First-principles data

At the HSE06 level, O on Te's site in InGeTe3 [P-31m] (remark: further charges may be stable) shows a transition level ε(+2/0) measured from the VBM of 0.02 eV and a transition level ε(+2/0) measured down from the CBM of 1.03 eV. At the HSE06 level, the K_Ba defect in triclinic Ba2 O9 P2 Te1 [P-1] (site 2i at 0.37 0.81 0.42) (remark: further charges may be stable) shows a transition level ε(0/-1) measured from the VBM of 0.63 eV and a transition level ε(0/-1) measured down from the CBM of 4.53 eV. According to HSE06, Sb on Se's site in Na3SiSe4 [P21/c] (site 4e at 0.48 0.15 0.22) has a transition level ε(+1/0) measured from the VBM of 0.92 eV, a transition level ε(+1/0) measured down from the CBM of 1.81 eV, a transition level ε(0/-1) measured from the VBM of 1.65 eV and a transition level ε(0/-1) measured down from the CBM of 1.09 eV. At the DD-RSH-CAM level, the V_As defect in monoclinic As1 Cd1 P1 Si1 [Cc] shows a transition level ε(+3/+2) measured from the VBM of 0.15 eV, a transition level ε(+3/+2) measured down from the CBM of 1.69 eV, a transition level ε(+2/+1) measured from the VBM of 0.17 eV, a transition level ε(+2/+1) measured down from the CBM of 1.66 eV, a transition level ε(+1/0) measured from the VBM of 0.66 eV and a transition level ε(+1/0) measured down from the CBM of 1.18 eV.